Compound	Space group	Case	Functional	DOS near EF (about ±0.2 eV) [states/eV per atom]
ZrTi3Si2Ge2	Pmm2	at 16 GPa	PBE	0.530
TaMo5	P2/m, #10	+1.5% uniaxial strain parallel to [010]	PBE	0.499